{"compound": "Si(110) covered with hydrogen except at the reacting site", "system": "band of the antisymmetric deformation of SiH3 bonded to Si (2 modes per cell) at the reacting site before the step SiH3* → SiH* + H2(g) (at two bonded surface atoms (Si-SiH3 and Si-H)), 1.3 nm² cell", "method": "r2SCAN+rVV10", "remark": "not checked against measurements; this method's intensities are noisy on Si and Ge, and weak ones by twofold or more", "absolute IR intensity A per cell (E-field perpendicular to the surface) [km/mol]": 2.7}
{"compound": "amorphous SiO2 slab bearing 4.1 OH per square nanometer of surface", "system": "band of the C-C stretch of CH bonded to two C (mixed with the bend of CH bonded to two C; skeletal bend at Si bonded to C and three O; the 3rd highest in wavenumber of 4 such; one mode per cell) at the reacting site after the step O-H* + SiPh(OMe)3 → O-SiPh(OMe)2* + MeOH, 1.5 nm² cell", "method": "rev-vdW-DF2", "remark": "not checked against measurements; one small patch, and a learned potential made the glass; the product may have lower forms", "absolute IR intensity A per cell (E-field perpendicular to the surface) [km/mol]": 0.0}
{"compound": "β-Si3N4(0001) with 6.0 NH2/nm² and 6.0 NH/nm²", "system": "band of the rock of CH3 bonded to N (the 2nd highest in wavenumber of 4 such; one mode per cell) at the reacting site after the step N-H* + SiMe2(NMe2)2 → N-SiMe2(NMe2)* + HNMe2, 1.5 nm² cell", "method": "rev-vdW-DF2", "remark": "not checked against measurements; the product may have lower forms", "absolute IR intensity A per cell (E-field perpendicular to the surface) [km/mol]": 1.4}